DFT results

The neutral point defect Ca_{i} in hexagonal CaSb [P-62m] (36-atom supercell, Sb-rich conditions) was studied in r²SCAN+SOC (remark: doubtful: it includes the strain energy of another functional's geometry), where its defect formation energy equals 1.25 eV.

Within r²SCAN+D3(BJ), the neutral point defect H_{i} in orthorhombic ordered GaSe0.75S0.25 [Pmn2_1] (vs. pure elements, 32 atoms/cell) is found to have a defect formation energy of 1.72 eV.

Within MACE-MPA-0 (machine-learned potential), the neutral point defect V_{C} (next to 1 Hf and 5 Ta) in tetragonal HfTa3C4 [I4/mmm] (vs. pure elements, 32 atoms/cell) is found to have a defect formation energy of 0.85 eV.

Within SevenNet-l3i5 (machine-learned potential), the neutral point defect Cu_{Cr} in tetragonal Cu4CrSe4 [I-42m] (vs. pure elements, 36 atoms/cell) is found to have a defect formation energy of 0.65 eV.

The neutral point defect Au_{Ir} in orthorhombic Ir2AuZn3 [Cmmm] (vs. pure elements, 24 atoms/cell) was studied in HSE (remark: doubtful: it includes the strain energy of another functional's geometry), where its defect formation energy equals 0.42 eV.

Within r²SCAN, the neutral point defect V_{Ta} (site 1 of 3) in tetragonal HfTa5C6 [P4/mmm] (vs. pure elements, 48 atoms/cell) is found to have a defect formation energy of 3.97 eV.

The neutral point defect V_{O} (site 2 of 3) in orthorhombic SrPbSn2O6 [Imm2] (vs. pure elements, 30 atoms/cell) was studied in r²SCAN, where its defect formation energy equals 4.45 eV.

The neutral point defect V_{Zn} (site 4 of 4) in orthorhombic ordered Cd0.125Zn0.875O [Pmm2] (vs. pure elements, 32 atoms/cell) was studied in r²SCAN+D3(BJ)-ATM, where its defect formation energy equals 6.21 eV.

Within r²SCAN, a neutral Se vacancy (site 2 of 4) in Mg2Cd3SSe4 [Cm] (30-atom cell, from the pure elements) is found to have a defect formation energy of 2.97 eV.

The neutral point defect V_{Cd} in rhombohedral Cd3Sn3WO12 [R3] (vs. pure elements, 38 atoms/cell) was studied in GGA-PBEsol, where its defect formation energy equals 5.34 eV.

Within r²SCAN, the neutral point defect Ag_{i} in monoclinic AgAuS2 [C2/m] (vs. pure elements, 36 atoms/cell) is found to have a defect formation energy of 0.41 eV.

The neutral point defect V_{Zr} in cubic HfZr3N [Pm-3m] (vs. pure elements, 40 atoms/cell) was studied in PET-OMAD-S (machine-learned potential), where its defect formation energy equals 3.54 eV.

Within HSE, the neutral point defect V_{Y} in cubic YAg5 [F-43m] (24-atom supercell, Ag-rich conditions) (remark: doubtful: it includes the strain energy of another functional's geometry) is found to have a defect formation energy of 1.75 eV.

The neutral point defect Vac_{V} (8-fold site) in orthorhombic V3O7 [Pmmn] (40-atom supercell, O-rich conditions) was studied in vdW-DF (remark: doubtful: it includes the strain energy of another functional's geometry), where its defect formation energy equals -0.53 eV.

A neutral Cl interstitial in PbCl2 [Fm-3m] (24-atom cell, Pb-rich) was studied in rVV10 (remark: doubtful: the cell, or its vacuum, may be too small for this result), where its defect formation energy equals 2.47 eV.

Within LDA, the neutral point defect V_{Ge} (site 4 of 4) in monoclinic ordered Ge0.4Si0.6 [Cm] (30-atom supercell, Ge-rich conditions) (remark: doubtful: it includes the strain energy of another functional's geometry) is found to have a defect formation energy of 3.19 eV.

Within r²SCAN, the neutral point defect V_{Te} (site 5 of 5) in triclinic Sn2Ge4SeTe5 [P1] (vs. pure elements, 24 atoms/cell) (remark: doubtful: it includes the strain energy of another functional's geometry) is found to have a defect formation energy of 1.01 eV.

The neutral point defect V_{C} in tetragonal FeNi2InC [P4/mmm] (vs. pure elements, 30 atoms/cell) was studied in r²SCAN (remark: not the ground state), where its defect formation energy equals 0.57 eV.

Within GGA-PBEsol, a neutral Bi-on-Cu antisite in Y2CuGeBi [P63/mmc] (30-atom cell, from the pure elements) is found to have a defect formation energy of 1.88 eV.

The neutral point defect Ga_{Al} (site 3 of 3) in trigonal Ga3Al3AsSb5 [P3m1] (vs. pure elements, 36 atoms/cell) was studied in PET-OMat-S+D3(BJ) (machine-learned potential), where its defect formation energy equals 0.15 eV.

Within GGA-PBEsol, the neutral point defect V_{Ge} (site 2 of 4) in monoclinic CoNi7Ge4 [Pm] (vs. pure elements, 24 atoms/cell) is found to have a defect formation energy of 2.24 eV.

A neutral Ir vacancy in Ta2IrB2 [P4/mbm] (30-atom cell, from the pure elements) was studied in GGA-PBEsol, where its defect formation energy equals 3.30 eV.

The neutral point defect Xe_{i} in monoclinic ordered Mg0.5Cd0.5Se0.5Te0.5 [Cc] (vs. pure elements, 32 atoms/cell) was studied in r²SCAN+rVV10 (remark: doubtful: it includes the strain energy of another functional's geometry), where its defect formation energy equals 3.12 eV.

The neutral point defect V_{K} (site 2 of 2) in rhombohedral ordered K0.8Na0.2At [R-3m] (vs. pure elements, 30 atoms/cell) was studied in r²SCAN, where its defect formation energy equals 4.24 eV.

The neutral point defect V_{Si} (site 3 of 11) in monoclinic Ge4Si11C [Pm] (vs. pure elements, 32 atoms/cell) was studied in optB86b-vdW (remark: doubtful: it includes the strain energy of another functional's geometry), where its defect formation energy equals 2.79 eV.

Within r²SCAN, the neutral point defect V_{Mn} in tetragonal MgMn2Te4 [I4_1/amd] (vs. pure elements, 28 atoms/cell) is found to have a defect formation energy of 2.71 eV.

The neutral point defect V_{Ni} (site 1 of 5) in tetragonal FeNi14Si [P4/mmm] (vs. pure elements, 32 atoms/cell) was studied in optPBE-vdW (remark: doubtful: it includes the strain energy of another functional's geometry), where its defect formation energy equals 1.12 eV.

The neutral point defect Co_{Zn} in tetragonal Y2CoZn [P4/mmm] (vs. pure elements, 32 atoms/cell) was studied in MACE-MPA-0 (machine-learned potential), where its defect formation energy equals 0.73 eV.

Within r²SCAN+D3(BJ)-ATM, the neutral point defect V_{Pd} (next to 2 In, 8 Pd and 2 Ti) in tetragonal TiPd6In [P4/mmm] (vs. pure elements, 32 atoms/cell) is found to have a defect formation energy of 1.79 eV.

A neutral Sc vacancy (site 1 of 3) in Sc5AlN6 [Pmmm] (48-atom cell, from the pure elements) was studied in SevenNet-l3i5 (machine-learned potential), where its defect formation energy equals 7.67 eV.

Within BEEF-vdW, the neutral point defect Vac_{V} in hexagonal V2Fe3Ge [P6_3/mmc] (vs. pure elements, 36 atoms/cell) (remark: doubtful: it includes the strain energy of another functional's geometry) is found to have a defect formation energy of 2.80 eV.

Within GGA-PBEsol, a neutral Al vacancy (site 1 of 4) in Al3P2As [P-4m2] (48-atom cell, from the pure elements) is found to have a defect formation energy of 4.97 eV.